With GGA-PBEsol, we obtain for the (11-20) surface of Co2PtNi2 (R3m) (6.4 Å film) a mean nearest-neighbor separation of 2.376 angstrom, a z_max − z_min of the slab's atomic positions of 5.403 angstrom and a minimum atomic pair distance r_min of 2.298 angstrom. Calculations on the Pt2Mo-type VNi₂ (1 1 0) surface (Immm, No. 71) (6.1 Å film) with GGA-PBEsol yield a mean nearest-neighbor separation of 2.413 angstrom, a z_max − z_min of the slab's atomic positions of 4.038 angstrom and a minimum atomic pair distance r_min of 2.411 angstrom. Calculations on the W₂Mo (0 0 1) surface (Fmmm, No. 69) (13.4 Å film) with GGA-PBEsol yield a mean nearest-neighbor separation of 2.674 angstrom, a z_max − z_min of the slab's atomic positions of 10.96 angstrom and a minimum atomic pair distance r_min of 2.650 angstrom. Calculations on the MgZn₅O₆ (101̄0) surface (P31m, No. 157) (4.9 Å film) with GGA-PBEsol yield a mean nearest-neighbor separation of 1.892 angstrom, a z_max − z_min of the slab's atomic positions of 3.270 angstrom and a minimum atomic pair distance r_min of 1.857 angstrom. With GGA-PBEsol, we obtain for a (110) thin film of MgIn (about 9 Å thick ({100} on the underlying cubic axes), with Cd for the outermost In) a mean nearest-neighbor separation of 3.128 angstrom, a thickness between the outermost atoms of 6.904 angstrom and a substituent–host nearest-neighbor distance in the film of 3.109 angstrom. Calculations on the (100) surface of TiCrSi2 (Imm2) (7.4 Å film) with GGA-PBEsol (remark: doubtful) yield a mean nearest-neighbor separation of 2.424 angstrom, a z_max − z_min of the slab's atomic positions of 5.960 angstrom and a minimum atomic pair distance r_min of 2.357 angstrom. With GGA-PBE, we obtain for the CdSb₄ (0 0 1) surface (P2₁/c, No. 14) (18.1 Å film) a mean nearest-neighbor separation of 2.855 angstrom, a z_max − z_min of the slab's atomic positions of 15.99 angstrom and a minimum atomic pair distance r_min of 2.809 angstrom. With GGA-PBEsol, we obtain for the TiNbO₄ (0 1 0) surface (Cmmm, No. 65) (10.1 Å film) a mean nearest-neighbor separation of 1.928 angstrom, a z_max − z_min of the slab's atomic positions of 9.333 angstrom and a minimum atomic pair distance r_min of 1.817 angstrom. With GGA-PBEsol, we obtain for the (001) surface of GeSiO4 (P21) (7.0 Å film) a mean nearest-neighbor separation of 1.628 angstrom, a z_max − z_min of the slab's atomic positions of 6.516 angstrom and a minimum atomic pair distance r_min of 1.622 angstrom. Calculations on the In₂NAs (112̄0) surface (P3m1, No. 156) (3.9 Å film) with GGA-PBEsol yield a mean nearest-neighbor separation of 2.183 angstrom, a z_max − z_min of the slab's atomic positions of 3.195 angstrom and a minimum atomic pair distance r_min of 2.049 angstrom. With GGA-PBE, we obtain for a sheet of HfSnSeSTe2 a mean nearest-neighbor separation of 2.711 angstrom, a thickness between the outermost atoms of 3.757 angstrom, a lattice constant a of 7.674 angstrom, a unit cell dimension b of 13.72 angstrom, an average nearest-neighbor distance around Se (CN = 3) of 2.736 angstrom and an average nearest-neighbor distance around S (CN = 3) of 2.625 angstrom. Calculations on the rutile NiF₂ (0 0 1) surface (P4₂/mnm, No. 136) (6.1 Å film) with GGA-PBEsol (remark: doubtful) yield a mean nearest-neighbor separation of 1.860 angstrom, a z_max − z_min of the slab's atomic positions of 4.449 angstrom and a minimum atomic pair distance r_min of 1.831 angstrom.